DFT results

Formula & Symmetry & System & Functional & Computed band gap [eV] & lab value \\
\hline
ZrIrAs(100) surface & Imm2, orthorhombic & 6.2 Å film & vdW-DF-cx & 0.0 & - \\
FeRhCoGa(110) surface & F$\bar{4}$3m, cubic & 8.2 Å film & PBEsol+DMFT & 0.0 & - \\
Zr$_{2}$FeIn(110) surface & P4/mmm, tetragonal & 11.1 Å film & hybrid DFT (HSE06) & 0.0 & - \\
CsErS$_{2}$ & R$\bar{3}$m, rhombohedral & - & HISS & 3.4 & - \\
ScAgSe$_{2}$ & P$\bar{3}$m1, trigonal & - & DFT-LDA & 0.5 & - \\
Ca$_{3}$PtGa$_{3}$Sn$_{2}$(10$\bar{1}$0) surface & P$\bar{6}$2m, hexagonal & 18.7 Å film & DFT (r2SCAN) & 0.0 & - \\
ZrOS & P6$_{3}$mc, hexagonal & - & MS-PBEl & 1.9 & - \\
WCr(001) surface & Imma, orthorhombic & 8.5 Å film & HISS+SOC & 0.0 & - \\
Ca$_{4}$CuNi$_{3}$Si$_{8}$ & C2/m, monoclinic & - & HISS & 0.0 & - \\
SrRh$_{2}$(10$\bar{1}$0) surface & P6$_{3}$/mmc, hexagonal & 4.7 Å film & DFT (PBEsol) & 0.0 & bulk SrRh2 (C15, Fd-3m): band gap = 0 eV (a metal, no gap) \\
KLiPdCl6 & P312 & (11-20) surface, 9.4 Å film & HISS & 1.0 & - \\
Sr2IrAuIn4 & Amm2 & (010) surface, 11.2 Å film & hybrid DFT (HSE06) & 0.0 & - \\
BaGa(100) surface & I4/mmm, tetragonal & 7.3 Å film & rVV10+SOC & 0.0 & - \\
ScZrTiNbC$_{4}$ & Imma, orthorhombic & - & HSE12s+SOC & 0.0 & - \\
Ir$_{2}$CoZn(100) surface & I$\bar{4}$m2, tetragonal & 9.2 Å film & HSE12s & 0.0 & - \\
Mg$_{4}$Pd$_{5}$Cu(110) surface & P4/mmm, tetragonal & 8.9 Å film & hybrid DFT (HSE06) & 0.0 & - \\